Q: What does OFR2 give for a neutral Al-on-Pt antisite in Ca-Pt-Pd-Al compound CaPtPdAl<sub>2</sub> [P4/nmm, tetragonal] (40-atom supercell, referenced to the pure elements) (remark: doubtful: it includes the strain energy of another functional's geometry)?
A: The energy of formation is 2.37 eV.

Q: What does DFT-PBEsol give for a (110)-oriented surface of V-Ir-Cu-Ga compound VIrCuGa [F-43m, cubic] (6.3 Å thick film)?
A: The work function φ is 4.79 eV.

Task: estimate the mTASK result for a two-dimensional crystal of SiP [R-3m, rhombohedral] (1L).
Answer: conduction band minimum below the vacuum level 3.51 eV

Task: estimate the DFT-HSE06 result for a neutral Ga monovacancy (site 2 of 8) in Ga<sub>8</sub>N<sub>3</sub>P<sub>3</sub>Sb<sub>2</sub> [Pm, monoclinic] (32-atom host supercell).
Answer: DOS near E<sub>F</sub> (about ±0.4 eV) 0.086 states/eV per atom

Q: What does DFT-r2SCAN give for a Pb-for-Ga substitution in Ca-Y-Rh-Ga compound CaYRhGa [Amm2, orthorhombic] (25% Pb-doped)?
A: The DOS near E<sub>F</sub> (about ±0.4 eV) is 0.669 states/eV per atom.

Task: estimate the DFT (LDA) result for a (100)-oriented surface of KAuCl2 (potassium gold chloride) [C2/m] (film thickness 8.1 Å) (remark: doubtful: it includes the strain energy of another functional's geometry).
Answer: specific surface energy 0.11 J m-2

Task: estimate the DFT-PBEsol result for the (110) surface of CoPtNi3 [I4mm] (7.3 Å film).
Answer: average nearest-neighbor distance ⟨d<sub>NN</sub>⟩ 2.394 Å, film thickness (nucleus to nucleus) 5.703 Å and closest atom–atom distance 2.333 Å

Task: estimate the DFT-PBEsol result for Rb<sub>2</sub>KTaNb<sub>2</sub>O<sub>9</sub> [P3m1, trigonal].
Answer: volume per atom 13.1 Å³/atom

Task: estimate the DFT (LDA) result for a (110)-oriented surface of Mg-Sc-Rh-Zn compound MgScRhZn [F-43m, cubic] (9.0 Å thick film).
Answer: DOS near E<sub>F</sub> (about ±0.2 eV) 0.697 states/eV per atom

Task: estimate the DFT-PBEsol result for the scandium nitride Sc<sub>2</sub>N [I4<sub>1</sub>/amd, tetragonal].
Answer: volume per atom 15.6 Å³/atom

Task: estimate the DFT-PBEsol result for a neutral Al monovacancy in titanium aluminum nitride TiAlN [I-4m2, tetragonal] (30-atom supercell, referenced to the pure elements).
Answer: energy of formation 1.21 eV

Task: estimate the SG4 result for a neutral Ti vacancy in TiTa2W5 [I4/mmm] (32-atom cell, from the pure elements) (remark: doubtful: it includes the strain energy of another functional's geometry).
Answer: energy of formation 4.61 eV